Computed values

At the DFT-PBE level, hexagonal GePbRu6 [P-6m2] shows a net magnetic moment μ of 0.4 μ_B/atom.

At the PET-OMAD-S (machine-learned potential) level, trigonal C2N2TiW3 [P3m1] shows an elastic stiffness c44 of 179.0 GPa, a Poisson's ratio (Hill) of 0.245, an isotropic aggregate V_P of 6.644 km/s, a transverse sound velocity v_t of the polycrystalline aggregate of 3.859 km/s and a Debye temperature from elastic constants of 589.5 K.